Calculated properties

| compound | symmetry | system | functional | remark | result |
|---|---|---|---|---|---|
| Hf₂Ti₃Al₂C₃ | R3m, no. 160 | neutral Hf vacancy (V_Hf) (6-fold site), 40-atom cell, from the pure elements | r2SCAN+SOC | doubtful: it includes the strain energy of another functional's geometry | defect formation enthalpy ΔHf 7.61 eV |
| AuIn₈Bi₂ | C2/m, no. 12 | (100) surface, 8.5 Å film | MVS | - | WF 3.73 eV |
| Cs₄TeSeO₈ | Cmmm, no. 65 | - | GGA-PBEsol | doubtful: the cell and its end members may not have kept one structure | ΔH_mix relative to Cs₂TeO₄ (I4/mmm) and Cs₂SeO₄ (I4/mmm) 3.384 meV/atom |
| Li₂O | P4₂/mnm, no. 136 | (001) surface, 9.2 Å film | SevenNet-0 (machine-learned potential) | - | surface energy 1.04 J/m2 |
| Sc3Rh2Pt | P4/mmm | - | r²SCAN | doubtful: the k-mesh, or the interpolation on it, may be too coarse | a-axis length 3.229 Å; lattice parameter c 9.754 Å |
| ScO₂ | C2/m, no. 12 | (010) surface, 6.7 Å film | r2SCAN+D3(BJ) | - | IP 4.97 eV |
| Ag₂RhCl₆ | R3̄, no. 148 | freestanding sheet, 2 layers | r2SCAN+D3(BJ)-ATM+SOC | - | density of states N(E) averaged over approximately EF ± 0.2 eV 1.232 states/eV per atom |
| LiAuH2 | R-3m | - | mTASK | - | harmonic average of the effective mass of holes over crystal directions 0.192 m_0 |
| Sc₂Ag₃Ga₂ | Cmmm, no. 65 | - | MACE-MPA-0 (machine-learned potential) | - | volume per atom 18.6 Å³ per atom |
| WTiO₄ | I4₁md, no. 109 | - | LDA | doubtful: it includes the strain energy of another functional's geometry | ΔHf -2.80 eV/atom |
| MgLa₂SnO₆ | R3̄, no. 148 | Ba substituting for La (Ba_La), 1 in 6 | r²SCAN | - | energy of substitution 4.15 eV |
| Ti₂Ir₂Co₂ZnIn | P4̄m2, no. 115 | Sn substituting for In (Sn_In), 1 in 4 | r²SCAN | - | density of states N(E) averaged over approximately EF ± 0.4 eV 0.390 states/eV per atom; electron spin polarization in an energy window around EF 38.54 %; total spin magnetic moment of the cell 5.787 μB; maximum local spin moment 1.283 μB |